Computed values

HSE06 on r2SCAN geometries gives an O atom (bonded to 2 In and 1 Ga; 3.81 Å from the defect) at an O vacancy (charge 0; the missing O was bonded to 2 In and 1 Ga; nearest metals Ga at 1.8 Å, In at 1.8 Å, In at 2.7 Å, Ga at 2.9 Å and Zn at 3.3 Å) in amorphous InGaZnO4 of low density (5.53 g/cm³) (remark: such values missed their lab check; a learned potential made the glass) a nuclear quadrupole coupling constant C_Q of ¹⁷O of 5.53 MHz.